DFT-PBEsol run on Rb2TeO2F4, (110) film, about 10 Å thick ({10-10} on the underlying hexagonal axes), with Cs for the outermost Rb finished: ionization potential = 5.4 eV
r²SCAN+D3(BJ) run on bismuth rhodium bromide BiRhBr6, two-dimensional crystal finished: ionization potential = 6.7 eV
hybrid DFT (HSE06) run on Bi2Ge2O7 in C2/m, (110) surface, 17.0 Å film finished: ionization potential = 6.9 eV
HISS+SOC run on ordered Sc2CS0.5Se0.5 in #187, (11-20) slab, 5.2 Å film (remark: doubtful: this k-mesh is coarse for a metal) finished: ionization potential = 4.5 eV
optB88-vdW run on AlLiP2S6, point defect Pb(P) in a sheet, 1 in 8 finished: ionization potential = 6.1 eV
DFT (r2SCAN) run on RbBS2, (11-20) film, about 8 Å thick, with K for the outermost Rb finished: ionization potential = 4.4 eV
HISS run on MgHfNi2Bi2 intermetallic in #122, (110) slab, 4.4 Å film finished: ionization potential = 4.2 eV
PBEsol+D3 run on silver indium selenide AgInSe2 in #33, (010) slab, 8.5 Å film finished: ionization potential = 5.6 eV
DFT-PBEsol run on strontium copper bismuth sulfide SrCuBiS3 in #11, (010) slab, 7.9 Å film finished: ionization potential = 4.6 eV
rev-vdW-DF2 run on NbPo2H in R3m, sheet, 2 layers finished: ionization potential = 4.4 eV
DFT (LDA) run on ordered Cd0.5Hg0.5Te in #62, (001) slab, 12.1 Å film finished: ionization potential = 4.9 eV
hybrid DFT (HSE06) run on Cs2BaCd2Te4 in C2/m, (010) surface, 7.1 Å film finished: ionization potential = 3.7 eV